DFT results

formula	space group	case	functional	remark	result
4H-SiC	P63mc	substitutional S impurity at the Si site (S_Si), 4H polytype, -2 charge state, Si site with 4 C neighbors at 1.88–1.89 Å	r²SCAN	such values missed their lab check	Si 2p XPS binding energy shift from the pristine host (initial-state approximation, one atom 3.2 Å away from the defect center) -1.08 eV; Si 2p XPS binding energy shift from the pristine host (initial-state approximation, one atom 3.3 Å away from the defect center) -1.25 eV; initial-state Si 2p core-level shift (CLS) in binding energy vs. pristine bulk, mean over 2 atoms 3.5 Å from the defect centre -1.12 eV; Si 2p XPS binding energy shift from the pristine host (initial-state approximation, one atom 3.6 Å away from the defect center) -1.24 eV
a-WO3 (4.1 OH/nm², model of W native oxide) vs. a-SiO2 (4.1 OH/nm²)	-	initial uptake of tetraisopropoxohafnium with no inhibitor, p_precursor = 10 Pa	transition-state theory on r2SCAN+rVV10 (no better than guessing on published processes)	this method missed its lab check on sticking probabilities; first steps on ideal surfaces, not a film's selectivity; one patch of a glass that a learned potential made; the slab has a lower form; this approach missed its lab check on selectivity; uptake on oxidised W may be too high	log₁₀(r(oxidised W)/r(SiO2)), T = 150 °C 0.0; log₁₀(r(oxidised W)/r(SiO2)), T = 250 °C 0.0; log₁₀(r(oxidised W)/r(SiO2)), T = 350 °C 0.0
reaction Al(Me-amd)* → Al* + Me-amd* on Rh(111)	-	Me-amd: N,N'-dimethylacetamidinate	optB88-vdW//rev-vdW-DF2	this method puts whole depositions too far uphill	ΔE_rxn (species adsorbed separately) 0.58 eV
amorphous SiO2 with 4.1 OH/nm²	-	reaction O-H* + Al(iBu)3 → O-Al(iBu)2* + isobutane (Al(iBu)3 = triisobutylaluminium), cell footprint 1.45 nm², gas pressure set to 10 Pa	transition-state theory on optB88-vdW//r2SCAN+rVV10	r2SCAN+rVV10 missed its lab check on sticking probabilities; one patch of a glass that a learned potential made; the adsorbed and transition states count from slightly different forms of the surface; the reference surface relaxed to a lower form; the slab has a lower form	log10 of the net rate per site in s⁻¹ at 150 °C, ignoring competing reactions 4.3; log10 of the net rate per site in s⁻¹ at 250 °C, ignoring competing reactions 4.2; log10 of the net rate per site in s⁻¹ at 350 °C, ignoring competing reactions 4.2; log10 of the net rate per site in s⁻¹ at 450 °C, ignoring competing reactions 4.1
aqueous conversion of [MoO3(H3SiO4)2(H2O)]²⁻ (distorted octahedral, singlet, ligand bound by 2 O, protonated at O ×6) to [MoO2(H3SiO4)2(OH)2]²⁻ (octahedral, singlet, ligand bound by 2 O, protonated at O ×6)	-	balanced by liquid water; ligand, in any protonation state: silicate	LC-ωPBE-D3(BJ)/SMD//B3LYP-D4 with no outer waters	not checked against measurements	Gibbs energy change under standard-state conditions at 25 °C 8.2 kJ mol⁻¹
adsorbate-free Ru(0001)	-	Ru atom (bonded to 6 C, and to 3 Ru of the surface) of intact adsorbed (2,4-dimethylpentadienyl)(ethylcyclopentadienyl)ruthenium, coverage = 0.99/nm2	r2SCAN on r2SCAN+rVV10 geometries	partly dissociated, with a bond stretched by over 18%	atoms-in-molecules (AIM) charge on Ru in the ground state 0.46 e; net Bader charge of the core-ionized ruthenium atom, core-hole charge included 0.12 e; increase in the adsorbate's Bader electron population with the core hole (an overestimate of the charge transfer) 1.06
free-standing (101) slab of polar orthorhombic (Pca21) HfO2 with 8 cation layers	-	polar along c, each face carrying 4 H2O per 36 Å² surface cell	PBEsol on r2SCAN+rVV10 geometries	not checked against measurements; includes the effect of the field from its faces' net charge; it may have no barrier to the lower form; only metastable	slab energy in excess of the bulk crystal and free H2O at 0 K, divided by the total area of both surfaces -0.390 J/m^2; energy with respect to the bulk monoclinic (P21/c) phase and isolated H2O at 0 K -50.7 meV per cation
a-InGaZnO4 (cooling rate 270 K/ps)	-	O atom (bonded to 1 In, 1 Ga and 1 Zn; 3.31 Å from the defect) at an O vacancy (charge 0; the missing O was bonded to 2 In, 1 Ga and 1 Zn; nearest metals Ga at 1.5 Å, Zn at 2.2 Å, In at 2.3 Å, In at 2.8 Å and Ga at 3.3 Å)	r²SCAN	not checked against measurements; a learned potential made the glass; with the core hole its sign may differ	initial-state contribution to the O 1s binding energy shift from the average over O atoms in the defect-free film -0.04 eV; initial-state O 1s core-level shift (CLS) from the same atom's binding energy in the pristine structure 0.02 eV
SiCl/MoSi2(110) adlayer (tetragonal, Mo/Si-terminated substrate)	-	in-plane cell area 1.25 nm²	rev-vdW-DF2	-	work function at a coverage of 7.2 per nm² 5.45 eV; layer-averaged Bader charge of the adsorbates at a surface density of 7.2 nm⁻² -0.09 e; work function at a coverage of 8.0 per nm² 5.38 eV; layer-averaged Bader charge of the adsorbates at a surface density of 8.0 nm⁻² -0.03 e
amorphous 2:1:1 indium-gallium-zinc oxide	-	O atom (bonded to 3 In and 1 Ga; 3.62 Å from the defect) at an O vacancy holding one H (charge -1; as H on metal; the missing O was bonded to 2 In and 1 Ga; nearest metals Ga at 1.5 Å, In at 1.7 Å, In at 2.3 Å, Ga at 3.8 Å and In at 3.9 Å)	HSE06 on r2SCAN geometries	such values missed their lab check; a learned potential made the glass; metals trap two of the electrons, and in HSE06 such forms are almost never as stable as charge +1	¹⁷O NMR quadrupolar coupling parameter C_Q 3.09 MHz
gas-phase ion-pair formation e⁻ + Si(OMe) → Si⁻ + OCH3⁺ (rearranged) + e⁻	-	-	CCSD(T)//ωB97X-D3(BJ)	not checked against measurements	thermodynamic threshold energy at 0 K 10.28 eV
low-k organosilicate glass (SiCOH) with a 1:1 CH3:Si ratio (Si22C22O33H66 supercell)	-	one triplet O2 molecule, single-cell bottleneck, center-to-nearest-atom distance 1.5 Å in the pristine glass, closest approach 2.47 Å between O and H	r2SCAN on r2SCAN+rVV10 geometries	not checked against measurements; the glass is a bond-switching model; the search can miss sites where the gas takes an electron or reacts; the gas only turns or shifts at the saddle; the top is approximate, as no saddle converged	overall permeation barrier along the optimal minimum-energy path (MEP) through the glass, referenced to the isolated gas species 0.25 eV; diffusion activation energy ED (maximum along the most favourable pathway through the glass, measured from the most stable site) 0.32 eV
16-formula-unit anatase TiO2 cell containing 2 B_Ti and 1 oxygen vacancy (V_O)	-	most stable of the configurations tested, unstressed P-1 structure	HSE06 on r2SCAN+rVV10 geometries	not checked against measurements	calculated Eg 3.83 eV
wurtzite Al0.67Sc0.33N with Ga on 16.7% of the cation sites	-	stress-free, one quasi-random Al24Sc16Ga8N48 cell, uniform polarization reversal through the layered hexagonal structure	r2SCAN+rVV10	this method missed its lab check; real films switch at far lower fields	forward-switching intrinsic Ec, from the steepest gradient of the energy–polarization path 15.4 MV/cm; theoretical intrinsic coercivity from the steepest slope of the polarization-reversal path, backward 15.4 MV/cm
dimethylaluminum chloride on clean GaAs(110)	-	molecularly adsorbed at 0.74 per nm²	RPBE-D3//r2SCAN+rVV10	the same calculation in r2SCAN+rVV10 missed its lab check; counts from the monomer, though the vapour can be largely dimers	adsorption energy E_ads (negative = exothermic) -1.32 eV
the reaction CH3CH* → CH3C* + H* on Mo(110)	-	-	optB88-vdW//rev-vdW-DF2	the same calculation in rev-vdW-DF2 missed its lab check	transition-state energy relative to the adsorbed reactant 0.20 eV